Calculated properties

Within r2SCAN+U, Ac2NiPdO6 (Fm-3m) is found to have a formation energy of -2.40 eV/atom.
MnNi5Pd2 (Immm) was studied in GGA-PBE, where its formation energy equals -0.01 eV/atom.